Simulation summary

According to DFT (r2SCAN), Ca2NiPdO6 (R-3) (R-3 order with 0% unlike pairs) has an energy relative to the ordered R3 structure of 7.465 meV/atom.
At the DFT-PBEsol level, ordered CdSi0.5Ge0.5O3 (No. 148) (R-3 order with 100% unlike pairs) shows an energy relative to the ordered R3 structure of 0.643 meV/atom.
According to DFT-PBEsol, Rh4BiP3S4 (No. 146) (P1 order with 50% unlike pairs) has an energy relative to the ordered R3 structure of -0.003 meV/atom.
At the r²SCAN+rVV10 level, ordered Si0.5Ge0.5SbSe3 (No. 148) (R-3 order with 0% unlike pairs) (remark: doubtful: it includes the strain energy of another functional's geometry) shows an energy relative to the ordered R3 structure of 1.975 meV/atom.